Computed values

HSE predicts that Cd5SSeTe3 (R3m) (+1.6% uniaxial strain along [0001]) has an average volume per atom of 32 A^3/atom.